DFT results

[PET-OMat-S (machine-learned potential)] WCrPd4 intermetallic in P4/mmm, tetragonal (remark: not the ground state): G_VRH = 77.18 GPa, Hill Young's modulus EH = 199.0 GPa, elastic stiffness c11 = 298.2 GPa, elastic stiffness c12 = 32.54 GPa, elastic stiffness c13 = 128.3 GPa, elastic stiffness c33 = 247.7 GPa
[PBEsol] In2ScPd3 intermetallic in P4/mmm, tetragonal: incompressibility = 132 GPa
[HSE06] Ba1 Cu2 In1 S1 Se3 in Cm, monoclinic: density of states within about 0.2 eV of the Fermi energy = 0.306 states/eV per atom
[LDA] C11H17NSe3 in P1, triclinic: average electron effective mass = 4.00 m_0
[WC] rubidium tantalum bromide Rb2TaBr6 in Fm-3m, cubic: incompressibility = 15 GPa
[CHGNet 0.3.0 (machine-learned potential)] silver zinc tantalum oxide AgZnTaO4 in I-4, tetragonal: G_VRH = 5.57 GPa, Hill Young's modulus EH = 15.99 GPa, elastic stiffness c11 = 45.90 GPa, elastic stiffness c12 = 34.38 GPa, elastic stiffness c13 = 42.06 GPa, elastic stiffness c33 = 57.33 GPa
[BEEF-vdW] TiCo2Al5 intermetallic in I4/mmm, tetragonal: formation energy from the elements = -0.49 eV/atom
[DD-r2SCANH] InGa2Al3As6 in P3m1: calculated direct band gap = 1.429 eV
[r2SCAN] tin manganese chromium oxide SnMnCrO6 in P312, trigonal: density of states within about 0.2 eV of the Fermi energy = 0.339 states/eV per atom, degree of spin polarisation around EF = 100 %, largest local magnetic moment (spin contribution) = 2.800 μB
[LDA] WO3 in R-3c (remark: doubtful: it includes the strain energy of another functional's geometry): formation energy from the elements = -2.48 eV/atom [measured: WO3 (P21/c): formation enthalpy -199 kcal/mol, or -2.16 eV/atom]
[GFN1-xTB (tight binding)] PbGeSi4N8 in Pm: average electron effective mass = 1.52 m_0
[r2SCAN] niobium titanium nitride NbTi4N5 in I4/mmm, tetragonal: density of states within about 0.2 eV of the Fermi energy = 0.410 states/eV per atom, G_VRH = 188.5 GPa, Hill Young's modulus EH = 468.0 GPa, elastic stiffness c11 = 541.9 GPa, elastic stiffness c12 = 223.0 GPa, elastic stiffness c13 = 136.8 GPa